Computed values

Mg6Te5Se (space group C2/m) | vdW-DF-cx (remark: doubtful) | average electron effective mass 0.23 m_e
ZnHgBeTe3 (space group Imm2) | MS1 | average electron effective mass 0.09 m_e
BaH2TeO2F4 (space group Pmn2_1) | r2SCAN (remark: doubtful) | average electron effective mass 2.38 m_e
Pt3SeS5 (space group Cm) | LDA (remark: doubtful) | average electron effective mass 0.25 m_e
InAl3O6 (space group Cm) | r2SCAN | average electron effective mass 0.35 m_e
Mn2GeBr6 (space group C2/m) | rMS-RPBEl (remark: doubtful: differences from other cells or methods may come from unequal k-meshes, smearings or other settings) | average electron effective mass 1.62 m_e
TlAuS2 (space group P4/mbm) | HSE06 | average electron effective mass 0.34 m_e
CdYCsBr6 (space group P312) | r²SCAN+SOC | average electron effective mass 0.72 m_e
LaInSe3 (space group P2_1/m) | PBEsol | average electron effective mass 0.25 m_e
Al2S3 (space group Cm) | PBEsol (remark: doubtful: it relaxed to a cell whose proportions differ from the given one's by over 8%) | average electron effective mass 0.40 m_e
AlCuSeTe (space group Cc) | HSE06 | average electron effective mass 0.15 m_e
ordered Sc2Se1.5S0.5Te (space group Cm) | r²SCAN+rVV10 (remark: doubtful) | average electron effective mass 0.49 m_e
KInSe (space group Cmcm) | HSE06 | average electron effective mass 0.11 m_e
MoZnN2 (space group P6_3/mmc) | LDA (remark: doubtful: the gap is so narrow that the bands may be inverted) | average electron effective mass 0.50 m_e
ordered Cs0.4Na0.4Li0.2Br (space group C2/m) | r2SCAN | average electron effective mass 0.37 m_e
MgLiFrTe2 (space group I-4m2) | HSE06 | average electron effective mass 0.20 m_e